PdGe (palladium monogermanide) [P213], P = 5 GPa by PBEsol -> lowest optical phonon frequency at Γ (imaginary shown as negative) 67.55 cm⁻¹
MgSc2GeN4 [I-42m] by r2SCAN -> E_form -1.2 eV atom⁻¹
BiCuSeO [P4/nmm], under biaxial strain of -1.5% in the (001) plane by PBEsol -> unit-cell edge length a 3.837 angstrom, lattice parameter c 9.056 angstrom, crystal density 9.152 g/cm³, average nearest-neighbor distance ⟨dNN⟩ 2.395 angstrom, shortest O–neighbor distance in the first coordination shell 2.310 angstrom, longest O–neighbour distance in the first coordination sphere 2.310 angstrom [expt.: unstrained BiCuSeO (P4/nmm): density = 8.9 g/cm³ (298 K, theoretical density from cell); unstrained BiCuSeO (tetragonal layered, P4/nmm): a = 3.926, c = 8.925 Å (XRD refinement)]
CaAgSeCl [R-3m] by rVV10 -> K0 36 GPa